Simulation summary

## Sr2HfSnO6 (P21/m, no. 11)
DD-r2SCANH with spin-orbit coupling results
theoretical electronic band gap: 6.58 eV

## Zn6Ge3Se5S7 (P1, no. 1)
DFT-HSE06 results
theoretical electronic band gap: 2.48 eV

## CaCd3In4 (P4/mmm)
DFT-PBE results
theoretical electronic band gap: 0.00 eV

## K2NbO3(OH) (P2/c, no. 13)
DFT-r2SCAN results
theoretical electronic band gap: 2.39 eV